Computed values

amorphous InGaZnO4 of low density (5.53 g/cm³), O atom (bonded to 2 Ga and 1 Zn; 2.95 Å from the defect) at interstitial H (charge -1; as H on metal; nearest metals Ga at 1.6 Å, Zn at 2.0 Å, Ga at 2.6 Å, Zn at 3.1 Å and In at 3.2 Å) by r²SCAN (remark: not checked against measurements; a learned potential made the glass; usually not the lowest form at this charge; without the cell's charged background, about 0.2 eV higher per unit of positive charge; with the core hole its sign may differ) → initial-state O 1s binding energy relative to the average for oxygen in the defect-free film -0.65 eV, initial-state ΔBE(O 1s) vs. the same atom without the defect -0.25 eV